Relaxed structures from a DFT study of C2 adsorbed on Al/Co-terminated CoAl(110) precovered with 6.6 AlCl per nm²

They can include metastable forms and reference structures, such as a clean host or a free molecule. Learned potentials proposed many of the starting structures, and made any amorphous part.

A slab (Al38C2Cl6Co32), relaxed in rev-vdW-DF2 with the first 32 atoms held:
78
Lattice="9.8332 0 0 -3.2777 9.2708 0 0 0 22.5" pbc="T T F"
Al 0 0 6
Co 2.458 0 6
Al 4.917 0 6
Co 7.375 0 6
Co -0.819 2.318 6
Al 1.639 2.318 6
Co 4.097 2.318 6
Al 6.555 2.318 6
Al -1.639 4.635 6
Co 0.819 4.635 6
Al 3.278 4.635 6
Co 5.736 4.635 6
Co -2.458 6.953 6
Al 0 6.953 6
Co 2.458 6.953 6
Al 4.917 6.953 6
Co 0.819 1.159 8.007
Al 3.278 1.159 8.007
Co 5.736 1.159 8.007
Al 8.194 1.159 8.007
Al 0 3.477 8.007
Co 2.458 3.477 8.007
Al 4.917 3.477 8.007
Co 7.375 3.477 8.007
Co -0.819 5.794 8.007
Al 1.639 5.794 8.007
Co 4.097 5.794 8.007
Al 6.555 5.794 8.007
Al -1.639 8.112 8.007
Co 0.819 8.112 8.007
Al 3.278 8.112 8.007
Co 5.736 8.112 8.007
Co 2.458 0.022 10.006
Al 4.932 0.021 10.008
Al 1.641 2.312 10.03
Co 4.076 2.344 10.046
Al 6.553 2.313 9.984
Co 9.014 2.286 10.032
Co 0.812 4.634 9.988
Al 3.272 4.644 10.025
Co 5.706 4.625 10.032
Al 8.186 4.624 9.996
Co 7.376 6.946 9.988
Al -0.002 6.95 9.983
Co 2.479 6.96 10.006
Al 4.91 6.953 10.029
Al -3.267 9.268 10.025
Co 4.129 9.259 10.046
Al -0.022 3.489 11.934
Al 1.607 5.817 11.936
Al 6.575 5.777 11.934
Al -1.607 8.089 11.936
Co 0.804 8.09 11.935
Co 5.795 1.243 11.959
Co 7.358 3.452 12.011
Al 3.339 1.126 12.093
Co 2.394 3.516 12.092
Co -0.826 5.785 12.086
Co 5.795 8.064 12.092
Al 3.227 8.159 12.093
Co 0.86 1.148 12.151
Al 8.267 1.084 12.16
Al 4.822 3.52 12.16
Co 4.074 5.828 12.151
C 7.073 1.908 13.475
C 5.999 2.671 13.476
Al 8.164 4.594 13.94
Al 0.118 7.119 13.907
Al 1.458 2.463 14.015
Al 3.066 4.779 14.026
Al 5.115 6.83 14.015
Al -3.071 9.119 14.026
Cl -0.383 3.377 15.408
Cl 6.589 5.4 15.409
Cl 1.634 6.215 15.435
Cl -1.24 8.246 15.435
Cl 2.987 3.088 15.684
Cl 5.195 8.48 15.685

A slab (Al38C2Cl6Co32), relaxed in rev-vdW-DF2 with the first 32 atoms held:
78
Lattice="9.8332 0 0 -3.2777 9.2708 0 0 0 22.5" pbc="T T F"
Al 0 0 6
Co 2.458 0 6
Al 4.917 0 6
Co 7.375 0 6
Co -0.819 2.318 6
Al 1.639 2.318 6
Co 4.097 2.318 6
Al 6.555 2.318 6
Al -1.639 4.635 6
Co 0.819 4.635 6
Al 3.278 4.635 6
Co 5.736 4.635 6
Co -2.458 6.953 6
Al 0 6.953 6
Co 2.458 6.953 6
Al 4.917 6.953 6
Co 0.819 1.159 8.007
Al 3.278 1.159 8.007
Co 5.736 1.159 8.007
Al 8.194 1.159 8.007
Al 0 3.477 8.007
Co 2.458 3.477 8.007
Al 4.917 3.477 8.007
Co 7.375 3.477 8.007
Co -0.819 5.794 8.007
Al 1.639 5.794 8.007
Co 4.097 5.794 8.007
Al 6.555 5.794 8.007
Al -1.639 8.112 8.007
Co 0.819 8.112 8.007
Al 3.278 8.112 8.007
Co 5.736 8.112 8.007
Al 0.026 0 10.031
Co 2.476 0.033 10.027
Al 4.928 0.008 9.995
Al 1.652 2.311 10.048
Al 6.553 2.315 9.98
Co 9.018 2.303 10.031
Co 0.806 4.631 9.986
Al 3.267 4.633 10.017
Co 5.718 4.625 10.023
Al 8.187 4.621 10.009
Co -2.452 6.944 9.994
Al -0.002 6.946 9.982
Co 2.485 6.947 10
Al 4.92 6.952 10.03
Co 4.133 9.248 10.02
Co 4.072 2.326 10.056
Co 5.899 1.072 11.9
Al 1.613 5.809 11.932
Al 6.594 5.773 11.938
Al -1.585 8.097 11.939
Co 0.821 8.081 11.922
Al -0.011 3.492 11.955
Al 4.844 3.537 12.026
Al 8.279 1.108 12.072
Co 7.368 3.382 12.107
Co 2.386 3.524 12.101
Co -0.826 5.777 12.096
Al 3.26 8.096 12.091
Co 5.811 8.074 12.112
Co 0.91 1.154 12.202
Co 4.103 5.814 12.152
Al 3.471 1.142 12.354
C 6.185 2.54 13.287
C 5.023 1.969 13.523
Al 0.121 7.116 13.901
Al 8.161 4.577 13.963
Al 3.073 4.782 14.025
Al 5.128 6.819 14.025
Al -3.039 9.113 14.044
Al 1.455 2.502 14.059
Cl 6.556 5.39 15.426
Cl 1.626 6.254 15.43
Cl -1.253 8.228 15.448
Cl -0.421 3.357 15.457
Cl 5.182 8.516 15.677
Cl 2.924 3.193 15.762

A slab (Al38C2Cl6Co32), relaxed in rev-vdW-DF2 with the first 32 atoms held:
78
Lattice="9.8332 0 0 -3.2777 9.2708 0 0 0 22.5" pbc="T T F"
Al 0 0 6
Co 2.458 0 6
Al 4.917 0 6
Co 7.375 0 6
Co -0.819 2.318 6
Al 1.639 2.318 6
Co 4.097 2.318 6
Al 6.555 2.318 6
Al -1.639 4.635 6
Co 0.819 4.635 6
Al 3.278 4.635 6
Co 5.736 4.635 6
Co -2.458 6.953 6
Al 0 6.953 6
Co 2.458 6.953 6
Al 4.917 6.953 6
Co 0.819 1.159 8.007
Al 3.278 1.159 8.007
Co 5.736 1.159 8.007
Al 8.194 1.159 8.007
Al 0 3.477 8.007
Co 2.458 3.477 8.007
Al 4.917 3.477 8.007
Co 7.375 3.477 8.007
Co -0.819 5.794 8.007
Al 1.639 5.794 8.007
Co 4.097 5.794 8.007
Al 6.555 5.794 8.007
Al -1.639 8.112 8.007
Co 0.819 8.112 8.007
Al 3.278 8.112 8.007
Co 5.736 8.112 8.007
Co 7.384 0.01 9.985
Al 9.826 0.008 10.013
Co -0.788 2.314 10.041
Al 1.649 2.316 10.017
Co 4.093 2.339 10.002
Al 6.567 2.338 10.002
Al -1.637 4.637 9.981
Al 3.288 4.63 10.039
Al -0.007 6.937 10.008
Co 2.455 6.935 10.012
Al 4.91 6.959 10.015
Co 7.349 6.951 10.04
Co -0.825 9.255 9.999
Al 1.633 9.263 9.977
Co 0.829 4.607 10.053
Co 5.72 4.666 10.051
Al 3.308 1.133 11.924
Co 5.703 1.125 11.932
Co 7.44 3.565 11.949
Al 3.253 8.148 11.924
Co -0.835 5.772 12.022
Al 1.647 5.781 11.993
Al -1.647 8.106 11.99
Co 0.867 1.121 12.073
Al 8.113 1.213 12.054
Al 5 3.424 12.06
Co 4.086 5.835 12.145
Co 0.814 8.09 12.079
Co 5.687 8.178 12.066
Al 0.071 3.404 12.163
Co 2.5 3.448 12.163
Al 6.481 5.859 12.16
C -1.129 4.215 13.479
C 7.626 4.971 13.479
Al 5.015 0.146 13.902
Al -0.003 6.893 13.894
Al -0.003 0.023 13.964
Al 1.837 2.13 14.016
Al 3.33 4.636 13.982
Al 4.743 7.168 14.01
Cl 3.554 1.119 15.425
Cl 3.174 8.415 15.414
Cl 6.36 7.595 15.62
Cl 0.257 1.679 15.654
Cl 0.04 6.556 15.972
Cl 3.541 4.748 16.105
